Simulation summary

When Al2AuNi (P3m1) is calculated with hybrid DFT (HSE06), the computed band gap is 0.0 eV.